First-principles data

We ran r2SCAN-D4/SMD//B3LYP-D4 on Al-N bond oxidation in an aqueous medium with Br2 as the oxidizing agent (AlN represented by an Al(OH)2(H2O)-NH2 cluster) (microsolvated by 3 additional H2O, c(etchant) = 1 mol/L, oxidation in multiple steps) (remark: this method missed its lab check; the change with temperature is unreliable; the metal has fewer neighbors than in many solids, so may react far more easily than its film; the metal may hold too few waters; ωB97M-V's barriers on metals are below measured ones) and found that its per-bond log10 TST rate (rate in s⁻¹) for 1 M etchant at T = 80 °C is -2.8.
When Be on Ga's site next to In on Ga's site in wurtzite GaN (P63mc) (charge 0, spin 1/2, about C1 symmetry, nucleus: N with 3 Ga at 1.94 Å, with the most spin) is calculated with HSE, the p-orbital spin population in the atom's PAW sphere is 0.514 electrons.
We ran LAK + Landauer transport on W at the Si site of the Σ9 (221) symmetric tilt grain boundary about [1-10] in fluorite CoSi2 (solute coverage 2.36 atoms/nm²) (remark: the same calculation in r2SCAN missed its lab check on pure metals' clean boundaries; the solute changed the boundary's structure; may not be converged) and found that its Δγ_GB (specific resistance change from the clean GB) is 0.98 fΩ m², its resistance-area product is 3.03 fΩ m², its R̄ is 71.0 % and its ballistic Landauer conductance per unit area is 0.2340 ×10¹⁵ S/m².
When an intermediate species in the gas-phase formation of Rh(GeH2Cl)Cl2 from RhCl3 and GeH2 via insertion (singlet state, old and new bonds both present) is calculated with ωB97X-D3(BJ) (remark: a ground state's spin is unsure), the S − ΣS(free reactants) at 298 K, 1 bar is -157.2 J/(mol K).
We ran HSE on C on N's site next to N on O's site in Si2N2O (Cmc21) (charge +1, spin 1/2, about C1 symmetry, nucleus: Si with 1 O at 1.61 Å, 2 N at 1.72 to 1.73 Å and 1 C at 1.89 Å, 2.93 Å from the atom with the most spin) and found that its atomic spin population (Voronoi partitioning) is 0.031 electrons, its integrated s spin density inside the atomic PAW sphere is 0.005 electrons, its p-orbital spin population in the atom's PAW sphere is 0.013 electrons and its d-projected spin magnetization within the atom's PAW sphere is 0.006 electrons.
When an In atom (bonded to 6 O at 2.10 to 2.39 Å) in amorphous oxide with a metal composition of In:Ga:Zn = 5:1:3 (melt-quench model no. 6, without defects) is calculated with HSE06 on r2SCAN geometries (remark: such values missed their lab check, which had only other elements; a learned potential made the glass; the sign means little, as η is near 1), the ¹¹⁵In nuclear quadrupole coupling constant (C_Q) is -189 MHz.
When Pd impurity in hexagonal tantalum disilicide (P6_222) (chemical potentials bounded by the elemental phases or spontaneous vacancy formation, competing compounds not considered) is calculated with r²SCAN (remark: this method missed its lab check), the equilibrium activation energy for diffusion by the Si vacancy mechanism, relative to its most stable site (Ta-rich limit) is 2.11 eV and the Si-rich equilibrium activation enthalpy of diffusion via V_Si, with its most stable site as the zero of energy is 2.80 eV.
We ran HSE06-D3(BJ)//r2SCAN+rVV10 on the reaction Al* + 3 F* + 2 H(Me2amd)(g) → Al vacancy + AlF(Me2amd)2(g) + 2 HF(g) (Me2amd = N,N'-dimethylacetamidinate) at a top Al atom (originally bonded to 6 F) on α-AlF3(01-12) at its sixfold site (1.92 nm² cell) (remark: r2SCAN+rVV10 missed its lab check on which materials etch) and found that its overall reaction energy, normalized per atom removed is 5.37 eV.
We ran HSE on substitutional cobalt (Co_{C}) in diamond (carbon) (M_tot = 1 μ_B at q = 0, M_tot = 2 μ_B at q = -1) and found that its configuration coordinate displacement ΔQ for the 0/-1 transition is 0.86 amu^½ Å and its maximum ionic displacement between the 0 and -1 charge states is 0.09 Å.
We ran r2SCAN+rVV10 on the reaction Si-N + HCl → Si-Cl + H-N of one molecule with one Si-N bond in glassy Si4O5N2 (for one 1.62 Å Si–N bond chosen for its low-energy transition state, attacked Si coordinated by 4 N, leaving N by 2 Si, Si–N–Si angle 142°) (remark: a learned potential made the glass; the attacked bond doesn't fully break) and found that its ΔE_ZPE at the TS (vs. free gas + empty glass) is 0.02 eV and its zero-point contribution to the energy of reaction (referenced to the isolated molecule and pristine glass) is 0.17 eV.
When an O atom (neighbours Ga at 1.90 Å (which has 4 O), Ga at 1.93 Å (5 O), Ga at 2.01 Å (5 O), Zn at 2.05 Å (4 O); 2.34 Å from the defect) at an O vacancy (charge 0; the missing O was bonded to 1 In, 1 Ga and 2 Zn; nearest metals Zn at 1.7 Å, In at 1.7 Å, Zn at 1.8 Å, Ga at 2.4 Å and Ga at 3.6 Å) in amorphous oxide with a metal composition of In:Ga:Zn = 1:4:1 is calculated with LAK ΔSCF on r2SCAN geometries (remark: not checked against measurements; a learned potential made the glass), the O 1s binding energy relative to the average for oxygen in the defect-free film is 0.80 eV.
We ran HSE on La substituting for Hf at the (100) twin boundary in monoclinic HfO2 (charge -1, one solute atom per 1.10 nm²) (remark: not checked against measurements; no finite-size charge correction) and found that its minimum segregation energy over all sites, relative to a substitutional site in bulk HfO2 (negative if bound) is -0.12 eV.
We ran r²SCAN on rock salt Zn0.67Mg0.33O with Li on 8.33% of the cation sites and compensating vacancies on 4.17% of the O sites (stress-free, one quasi-random Zn28Mg16Li4O46 cell) (remark: not checked against measurements) and found that its a-axis length is 4.239 Å.
When a titanium-on-lanthanum substitution (Ti_{La}) in A-type lanthanum oxide (spin state with total moment 1 μB for defect charge 0 and 0 μB for defect charge -1, metastable form of the defect at charge -1) is calculated with HISS (remark: a lower electronic state was found; the host itself traps this carrier about as well; this method missed its lab check), the trap level E_t − E_v (0/-) is 5.71 eV and the trap depth E_c − E_t (0/-) is 0.19 eV.
When AlN (wurtzite), Fe content 8.33% of cation sites (zero external stress, single Al44Fe4N48 SQS cell, concerted ferroelectric switching via layered hexagonal geometry) is calculated with r²SCAN (remark: not checked against measurements; an electronic state is unsure), the transition-state energy for polarization switching, relative to the initial polar state is 224.0 meV per formula unit, the energy offset of the reversed-polarization state from the starting state, without dopant migration is 0.0 meV per formula unit and the spontaneous polarization P_s (half the switched charge along c) is 133.9 μC/cm2.
We ran r2SCAN with HSE06 band edges on a selenium-on-oxygen substitution (Se_{O}) in bixbyite dysprosium oxide (remark: the host's gap may be too narrow; the carriers probably lie mostly on the host's atoms; 4f levels left out) and found that its trap level E_t − E_v (0/-) is 5.14 eV and its trap depth E_c − E_t (0/-) is 0.31 eV.